Computed values

Y3Cu6Ga5 (space group Immm, #71) / r2SCAN meta-GGA / avg. Bader charge (Y): 1.67 e / avg. Bader charge (Cu): -0.47 e / avg. Bader charge (Ga): -0.43 e
Cu2BrCl (space group I-42d, #122) / HSE06 hybrid DFT / calculated min. direct gap: 2.31 eV / calculated electronic band gap E_g with SOC included: 2.29 eV
ScTiPt2Cu2Al2 (space group P-4m2, #115) / r2SCAN meta-GGA / imaginary part of the interband dielectric function at 0.5 eV: 23 / imaginary part of the interband dielectric function at 0.75 eV: 8.2 / imaginary part of the interband dielectric function at 1 eV: 13 / imaginary part of the interband dielectric function at 1.25 eV: 39 / imaginary part of the interband dielectric function at 1.5 eV: 32 / imaginary part of the interband dielectric function at 2 eV: 16
tungsten pentafluoride (WF5) (space group C2/c, #15) / r²SCAN+U+rVV10 / magnitude of the W spin magnetic moment with spin-orbit coupling: 0.41 μ_B / net spin magnetic moment including spin–orbit interaction: 0.97 μB per formula unit
Sr2CaPdPt8 (space group R-3m, #166) / r2SCAN meta-GGA / avg. Bader charge (Sr): 1.38 e / avg. Bader charge (Ca): 1.50 e / avg. Bader charge (Pd): -0.38 e / avg. Bader charge (Pt): -0.48 e
C7H15NO4 (space group P21, #4) / r²SCAN+rVV10 / cell volume per atom: 7.4 Å3/atom
La4Bi2N (space group I4/mmm, #139) / r²SCAN+rVV10 / calculated bandgap energy: 0.00 eV
CrNiRuGa (space group F-43m, #216), Ru-99 Mossbauer data / r2SCAN meta-GGA / isomeric shift of ruthenium referred to Ru metal: -0.27 mm/s / Mössbauer quadrupole coupling of ruthenium: 0.00 mm/s